C18H22CuN4O8S2 (P-1); r2SCAN+rVV10; bulk over shear modulus 2.11; longitudinal sound speed 4.16 km/s; transverse sound speed 2.24 km/s; mean sound speed 2.50 km/s; Debye temperature 360 K; minimum lattice thermal conductivity 1.1 W/(m K)
LaO4Ta (P21/c); r2SCAN; hole mass (at 3° from c) 1.5 m_e; hole mass (along b) 3.0 m_e; hole mass (at 3° from the normal to the bc plane) 28 m_e
AuCa2Mg (P4/mmm); r2SCAN; states at Fermi level with spin-orbit coupling 0.65 per eV per atom
pyrostilpnite Ag3S3Sb; r2SCAN; distance to the next valence band 0.00 eV